A Mn atom occupying a Ti lattice site (next to 2 C and 4 N) in CN₄Ti₅ (I4/m, #87) (6.67% Mn) was studied in DFT (PBEsol), where its DOS near EF (about ±0.4 eV) equals 0.440 states/eV per atom, its electron spin polarization in an energy window around EF equals 5.85 %, its net spin magnetization integrated over the cell equals 2.256 μB and its largest local magnetic moment (spin contribution) equals 2.174 μB.